Calculated properties

Formula	Case	Functional	Remark	Et − Ev (-2/-3), InAs [eV]
In vacancy near the interface of HfO2 on In-terminated InAs(001)	3.5 Å into the InAs from interface 2, the lower cation-terminated (001) face of InAs against HfO2, at a site bonded to 4 As	HISS	one site in one model; one charge is only metastable; a nearby site is lower; a lower state of another sort isn't counted; the same calculation in HSE06 missed its lab check	0.74